DFT results

compound; space group; system; method; direction-averaged surface stress (tensile positive) [N/m]
CoIr4; I4/m, tetragonal; (101) surface plane, terminated by half a plane of Co, with Ir beneath; r²SCAN; 1.9